Q: What does r2SCAN+D3(BJ) give for BrCaClI2Rb2 (Immm, No. 71) (remark: doubtful: the cell and its end members may not have kept one structure)?
A: The energy of mixing from Rb2CaCl2I2 and Rb2CaBr2I2 in the I4/mmm structure is 0.733 meV/atom.

Q: What does HSE06 give for AgLiTe (F-43m, No. 216)?
A: The calculated smallest direct gap is 0.938 eV.

Q: What does MACE-MPA-0+D3(BJ) (machine-learned potential) give for Ge2N2O (Imm2, No. 44) ((001) biaxial strain, ε = +1.6%)?
A: The energy relative to the unstrained cell is 4.106 meV/atom and the mean in-plane stress, positive in tension is 2.970 GPa.

Task: estimate the r2SCAN result for H6Mg2Sr (P-31m, No. 162).
Answer: mean electron mass 0.51 electron masses

Q: What does PET-OMat-S (machine-learned potential) give for ordered Ti0.75Hf0.25 (Amm2, No. 38)?
A: The energy of formation is 0.04 eV per atom.

Q: What does r2SCAN+rVV10 give for C2LaLu (R-3m, No. 166)?
A: The volume is 17.2 Å³ per atom.

Task: estimate the r2SCAN result for AuCl5Fr2 (P4/mmm, No. 123) (remark: doubtful: it relaxed to a cell whose proportions differ from the given one's by over 8%).
Answer: elastic constant C33 24.04 GPa, elastic constant C44 2.82 GPa, Poisson's ratio (Hill average) 0.321, longitudinal speed of sound in a polycrystal 1.908 km/s, transverse speed of sound in a polycrystal 0.979 km/s and elastic Debye temperature 98.03 K

Task: estimate the rVV10 result for Al2Cd2S2Se3 (P-3m1, No. 164).
Answer: volume 24.1 Å³ per atom